According to r²SCAN, Rh2CrSb in I4/mmm has a modulus of the Cr atomic spin moment with SO coupling of 3.36 μB.
According to r2SCAN+rVV10, Sr2Au2BiP in P-6m2 has an occupation n_5d per Au atom of 9.7, a gold 5d band centre (filled states only, Fermi level at zero) of -5.24 eV, an occupation n_6s per Bi atom of 1.8, a bismuth 6s band centre (filled states only, Fermi level at zero) of -11.64 eV, an occupation n_6p per Bi atom of 4.4 and a bismuth 6p band centre (filled states only, Fermi level at zero) of -3.02 eV.
According to r²SCAN, MgPt$_4$Al$_3$ in Pmma has an electronic DOS at the Fermi energy of 0.25 per eV per atom.
At the r²SCAN level, TaNiPd in Cmcm shows a stiffness coefficient c$_{11}$ of 238 GPa, a stiffness coefficient c$_{12}$ of 224 GPa, a stiffness coefficient c$_{13}$ of 174 GPa, a stiffness coefficient c$_{22}$ of 342 GPa, a stiffness coefficient c$_{23}$ of 146 GPa and a stiffness coefficient c$_{33}$ of 386 GPa.
According to r2SCAN+rVV10, MnC10O2N8H8 in P-1 has a ΔH$_f$ of -0.01 eV per atom.
According to r2SCAN shifted to the HSE06 gap, MgVTeO6 in P-31c has a n$_∞$ of 2.08, a high-frequency dielectric constant of 4.33, a n at 589 nm of 2.20, a double refraction at long wavelengths of 0.345, a birefringence at 589 nm of 0.515 and a reciprocal dispersive power of 7.4.
According to r²SCAN, GdNiAl2 in Cmcm has an occupation n_3p per Al atom of 2.3 and an aluminum 3p band centre (filled states only, Fermi level at zero) of -2.87 eV.
According to r²SCAN, Ca$_7$HfN$_6$ in Ibam has a shear elastic modulus of 44.1 GPa, a Young's modulus of 113 GPa, a ν of 0.28, a D$_{calc}$ of 3.75 g/cm^3, a bulk modulus (K) of 83.2 GPa and a universal elastic anisotropy (A$_U$) of 0.44.
According to r²SCAN, Eu$_2$Co$_2$GeC in Immm has a partial DOS of Eu 5d states at E$_F$ per eV and Eu atom of 0.14, a partial DOS of Eu 4f states at E$_F$ per eV and Eu atom of 1.50, a partial DOS of Co 3d states at E$_F$ per eV and Co atom of 0.35, a partial DOS of Ge 4s states at E$_F$ per eV and Ge atom of 0.010, a partial DOS of Ge 4p states at E$_F$ per eV and Ge atom of 0.22 and a partial DOS of C 2p states at E$_F$ per eV and C atom of 0.12.
At the r²SCAN level, MgTiRhIn in P4mm shows a ΔH$_f$ of -0.51 eV per atom.
At the r2SCAN+rVV10 level, HgAuUTe$_3$ in Cmcm shows a plasma energy of 1.97 eV, a root-mean-square Fermi velocity of 3.84 ×10⁵ m/s, a ρλ of 52.6 ×10⁻¹⁶ Ω m², a plasma frequency along the direction where it is lowest of 1.07 eV, a maximum plasma frequency of 3.04 eV and a ρ × λ (best axis) of 23.1 ×10⁻¹⁶ Ω m².
According to HSE, Cs$_2$RbCrOF$_5$ in Fmm2 has a maximum magnitude of the atomic-sphere moment μ(Cr) of 1.67 μB and a maximum magnitude of the atomic-sphere moment μ(O) of 0.18 μB.